According to DFT-HSE06, a C atom (bonded to 3 Si at 1.79 to 1.80 Å; 2.1 Å from the defect's centre; 3.6 Å into the 4H-SiC from the interface) at a Si vacancy (charge -2; spin moment 2 μB; 5.3 Å into the 4H-SiC from the interface) in a stack of SiO2 on 4H-SiC(11-20) (remark: one small model of the interface) has a ground-state C partial charge from intrinsic atomic orbitals of -1.17 e.